Computed values

Calculations on AgCu2Al3 [P-3m1] with LDA (VWN) yield a DOS near E_F (about ±0.2 eV) of 0.335 states/eV per atom.

With DFT-PBEsol, we obtain for Cu3AsS4 [I-42m] (+2.4% biaxial strain in the (100) plane) a DOS near E_F (about ±0.2 eV) of 0.194 states/eV per atom, an energy difference ΔE with respect to the unstrained lattice of 5.717 meV per atom and an avg. in-plane stress (+ = tension) of 2.176 GPa.